| Crystal | System | Method | Remark | a_iso(¹¹⁹Sn) [MHz] | A_dip(¹¹⁹Sn) (A∥ = A_iso + 2A_dip) [MHz] |
|---|---|---|---|---|---|
| cassiterite (tin dioxide) | manganese-on-tin substitution, charge -1, spin 2, about C2h symmetry, nucleus: Sn with 6 O at 2.04 to 2.08 Å, 3.69 Å from the atom with the most spin, mean of 4 alike | PBEsol on HSE06 geometries | the isotropic part lacks core polarization | -102 | -1.07 |